First-principles data

ordered TaW$_{0.5}$Mo$_{0.5}$N$_2$ in P3m1, trigonal, neutral Ta-on-Mo antisite defect (Ta$_\text{Mo}$), 32-atom cell, from the pure elements / r²SCAN / defect formation enthalpy ΔH$_f$ -1.37 eV
Sc$_5$Te$_3$ in P6$_3$/mcm, hexagonal, substitutional Mo impurity at the Sc site (Mo$_\text{Sc}$) (5-fold site), 1 in 20 / r²SCAN / density of electronic states g(E) within roughly 0.4 eV on either side of the Fermi level 0.810 states/eV per atom